DFT results

| crystal | symmetry | case | theory | result | experimental value |
|---|---|---|---|---|---|
| As5N2S8Cl5 | P1 | - | r2SCAN+D4 | density ρ 2.68 g/cm^3; ΔE vs. competing phases 207 meV atom⁻¹ | - |
| tetragonal CrFeRbF6 | #119 | - | r2SCAN+U | density ρ 3.94 g/cm^3 | - |
| ScZr2NbCo2 | Fmm2 | - | GGA-PBEsol | density ρ 7.18 g/cm^3; total DOS at the Fermi energy 1.18 per eV per atom | - |
| cubic UNiBa2O6 | #225 | - | r2SCAN+U | density ρ 7.61 g/cm^3; ΔE vs. competing phases -7 meV atom⁻¹ | - |
| orthorhombic Ca(OH)2·H2O | #26 | - | r2SCAN+rVV10 | density ρ 2.35 g/cm^3; ΔE vs. competing phases 6 meV atom⁻¹; cohesion energy 4.19 eV atom⁻¹ | - |
| inverse perovskite InTi3N | - | - | r²SCAN | density ρ 6.13 g/cm^3; ΔE vs. competing phases 28 meV atom⁻¹; cohesion energy 5.22 eV atom⁻¹; total DOS at the Fermi energy 0.42 per eV per atom | density 6.15 g/cm³ (cubic, X-ray density) |
| Sr3N2Te | P4/mmm | - | r²SCAN | density ρ 4.55 g/cm^3; cohesion energy 3.89 eV atom⁻¹; total DOS at the Fermi energy 0.374 per eV per atom | - |
| hexagonal Ga3Co3Zr3H2 | #189 | - | r²SCAN | density ρ 7.68 g/cm^3; ΔE vs. competing phases -2 meV atom⁻¹; cohesion energy 4.56 eV atom⁻¹; total DOS at the Fermi energy 0.38 per eV per atom | - |
| orthorhombic Cr4K3F12 | #25 | - | r2SCAN+U | density ρ 3.36 g/cm^3 | - |
| cubic SnCuTm | #216 | - | GGA-PBE | density ρ 8.83 g/cm^3; ΔE vs. competing phases -92 meV atom⁻¹; total DOS at the Fermi energy 0.15 per eV per atom | - |
| Pa2CdAs4 | I-42d | - | r2SCAN+rVV10 | density ρ 9.22 g/cm^3; ΔE vs. competing phases 151 meV atom⁻¹; cohesion energy 4.67 eV atom⁻¹ | - |
| tetragonal cesium tetrachloropalladate(II) (Cs2PdCl4) | #123 | - | r2SCAN+rVV10 | density ρ 3.39 g/cm^3; ΔE vs. competing phases 8 meV atom⁻¹; cohesion energy 3.30 eV atom⁻¹ | density 3.39 g/cm³ (tetragonal) |
| tetragonal cadmium telluromolybdate (CdMoTeO6) | #113 | - | r2SCAN+rVV10 | density ρ 5.76 g/cm^3; ΔE vs. competing phases 9 meV atom⁻¹; cohesion energy 4.67 eV atom⁻¹ | density 5.59 g/cm³ (tetragonal, directly measured density) |
| Ac3ThPSe5 | Pmn21 | - | r2SCAN+rVV10 | density ρ 7.59 g/cm^3; ΔE vs. competing phases 55 meV atom⁻¹; cohesion energy 5.68 eV atom⁻¹ | - |
| triclinic Bi3Ba2F13 | #1 | - | GGA-PBE | density ρ 6.32 g/cm^3; ΔE vs. competing phases 40 meV atom⁻¹; cohesion energy 4.36 eV atom⁻¹ | - |
| tetragonal NbTiAs | #139 | - | r²SCAN | density ρ 7.33 g/cm^3; cohesion energy 5.38 eV atom⁻¹; total DOS at the Fermi energy 0.59 per eV per atom | - |
| cubic Mn2Th | #227 | - | r²SCAN | density ρ 9.21 g/cm^3; ΔE vs. competing phases -6 meV atom⁻¹; cohesion energy 4.16 eV atom⁻¹; total DOS at the Fermi energy 0.66 per eV per atom | - |
| monoclinic MoCs3F6 | #14 | - | GGA-PBE | density ρ 4.34 g/cm^3; ΔE vs. competing phases 8 meV atom⁻¹; cohesion energy 4.16 eV atom⁻¹ | - |
| trigonal AlAgP2Se6 | #163 | - | r2SCAN+rVV10 | density ρ 4.74 g/cm^3; ΔE vs. competing phases -42 meV atom⁻¹; cohesion energy 3.40 eV atom⁻¹ | - |
| orthorhombic Co5YP3 | #63 | - | r²SCAN | density ρ 6.99 g/cm^3; cohesion energy 4.91 eV atom⁻¹; total DOS at the Fermi energy 0.38 per eV per atom | - |
| rhombohedral Fe7Ta6 | #166 | - | r²SCAN | density ρ 13.21 g/cm^3; ΔE vs. competing phases -9 meV atom⁻¹; cohesion energy 6.28 eV atom⁻¹; total DOS at the Fermi energy 0.78 per eV per atom | - |
| rhombohedral Fe3La4O12 | #148 | - | r²SCAN | density ρ 6.79 g/cm^3; ΔE vs. competing phases -11 meV atom⁻¹; cohesion energy 6.07 eV atom⁻¹; total DOS at the Fermi energy 0.18 per eV per atom | - |
| tetragonal Cu2ZrMg | #123 | nonmagnetic calculation | r²SCAN | density ρ 6.16 g/cm^3; cohesion energy 3.86 eV atom⁻¹; total DOS at the Fermi energy 0.504 per eV per atom | - |
| tetragonal Ra2CsBr5 | #140 | - | r2SCAN+rVV10 | density ρ 5.34 g/cm^3; ΔE vs. competing phases 33 meV atom⁻¹; cohesion energy 3.81 eV atom⁻¹ | - |